Simulation summary

Crystal & Symmetry & Case & Theory & Remark & E$_{form}$ [eV/atom] \\
\hline
hafnium niobium carbide HfNb$_2$C$_3$ & No. 164 & - & HSE06 & doubtful: it includes the strain energy of another functional's geometry & -0.83 \\
Ti3Sb & Pm-3m & - & rSCAN & - & -0.40 \\
Mn3PdPt2Ni6 & C2/m & - & AM05 & doubtful: it includes the strain energy of another functional's geometry & -0.15 \\
intermetallic ZnNbCu$_4$ & No. 216 & - & HSE06 & - & 0.16 \\
yttrium gold zinc silicide Y$_2$AuZnSi$_2$ & No. 187 & - & PBEsol & - & -0.78 \\
tungsten palladium silicide W$_4$PdSi$_5$ & No. 123 & - & MS-B86bl & doubtful: it includes the strain energy of another functional's geometry & 0.04 \\
intermetallic BaPt$_2$Cu$_2$ & No. 139 & - & AM05 & - & -0.20 \\
In$_2$GaAlP$_3$Bi & No. 8 & - & OFR2 & - & -0.24 \\
TiWC & P31m & - & r2SCAN+SOC & - & -0.54 \\
Rb2SnCl2Br4 & C2/m & - & LDA & doubtful: it includes the strain energy of another functional's geometry & -1.56 \\
barium samarium oxide BaSm$_2$O$_3$ & No. 164 & - & PBEsol & - & -2.84 \\
sodium aluminum selenide NaAlSe$_2$ & No. 166 & - & SCAN & - & -1.16 \\
intermetallic InSc & No. 123 & - & HSE06 & doubtful: it includes the strain energy of another functional's geometry & -0.52 \\
platinum zinc silicide PtZn$_2$Si & No. 194 & - & BEEF-vdW & - & -0.26 \\
Rb2TaNbS6 & Imm2 & - & TM & - & -1.10 \\
intermetallic TaIr & No. 141 & - & PET-OMAD-S (machine-learned potential) & - & -0.51 \\
intermetallic ZrPtIn & No. 194 & - & PBEsol & - & -0.78 \\
CuScGeS$_4$ & No. 82 & - & LDA & - & -0.89 \\
rubidium zinc phosphide RbZnP & No. 187 & - & r2SCAN & - & -0.55 \\
LaSrSb$_2$As$_2$ & No. 38 & - & MACE-MPA-0 (machine-learned potential) & - & -0.84 \\
Rb$_2$TiCl$_2$I$_4$ & No. 12 & - & HSE06 & - & -1.50 \\
francium indium telluride FrInTe$_2$ & No. 194 & - & PET-MAD-S 1.6 (machine-learned potential) & - & -0.74 \\
barium strontium chloride BaSrCl$_4$ & No. 129 & superlattice with 2/2 periodicity & r2SCAN & - & -2.88 \\
LaAl2Si2 & P-3m1 & - & rMS-RPBEl & - & -0.41 \\